Computed values

When NbPt2Al3 [Pmc21] is calculated with LAK, the density of states within about 0.4 eV of the Fermi level is 0.389 states/eV per atom. We ran PBE on Se substituting for S in TaSnS2 [P63/mmc] (1 in 16) (remark: doubtful) and found that its density of states within about 0.4 eV of the Fermi level is 0.280 states/eV per atom. When O substituting for N (site 1 of 2) in Ta3CN2 [Cm] (1 in 12) is calculated with PBE, the density of states within about 0.4 eV of the Fermi level is 0.369 states/eV per atom. We ran LDA on FeNiSn2 [P6/mmm] and found that its density of states within about 0.4 eV of the Fermi level is 0.824 states/eV per atom, its spin polarisation near the Fermi level is -23.29 % and its largest spin moment on one atom is 1.766 μB.